{"compound": "TaNbNi8Al2", "space_group": "P-4m2", "method": "PET-OMat-S (machine-learned potential)", "mixing energy relative to NbNi4Al and TaNi4Al in the F-43m structure [meV per atom]": -0.248}